Computed values

- InGaZnO$_{4}$ in the amorphous state, O atom (neighbours Ga at 1.82 Å (which has 4 O), Zn at 1.93 Å (4 O), In at 2.11 Å (5 O)), non-defective cell, melt-quench realization 4, spectrum broadened by 1 eV, photon energies calibrated using the experimental ZnO peak: LAK with a full core hole on r²SCAN geometries (remark: such values missed their lab check; a learned potential made the glass) O K-edge absorption threshold (taken at a cross-section of 0.25 Mb) 532.11 eV, intensity-weighted mean energy of the O K-edge absorption (528–548 eV) 538.57 eV, position of the 1st of 3 absorption peaks at the O K edge 535.5 eV, photon energy of O K-edge absorption peak 2 of 3 538.5 eV, oxygen K-edge NEXAFS peak position (3rd peak out of 3) 545.1 eV